Simulation summary

## GeSi4C5 in I-4m2, on the lattice of PbSi4C5
PET-MAD-S 1.6+D3(BJ) (machine-learned potential) results
shear modulus (Hill average): 157.1 GPa
Young's modulus (Hill average): 347.6 GPa
elastic constant C11: 384.7 GPa
elastic constant C12: -9.94 GPa
elastic constant C13: 65.07 GPa
elastic constant C33: 314.2 GPa

## monoclinic Ti2NbAl9 in C2/m
MACE-MPA-0 (machine-learned potential) results
shear modulus (Hill average): 95.35 GPa
Young's modulus (Hill average): 232.1 GPa
Poisson's ratio (Hill average): 0.217
longitudinal speed of sound in a polycrystal: 8.280 km/s
transverse speed of sound in a polycrystal: 4.978 km/s
elastic Debye temperature: 657.2 K

## tetragonal Ce2Co2AlAs in P4mm
PET-OMat-S (machine-learned potential) results
shear modulus (Hill average): 18.62 GPa
Young's modulus (Hill average): 50.43 GPa
elastic constant C11: 103.4 GPa
elastic constant C12: 39.81 GPa
elastic constant C13: 35.45 GPa
elastic constant C33: 92.08 GPa

## monoclinic VW2Ge3Si3 in Cm
PET-MAD-S 1.6 (machine-learned potential) results
shear modulus (Hill average): 150.5 GPa
Young's modulus (Hill average): 352.7 GPa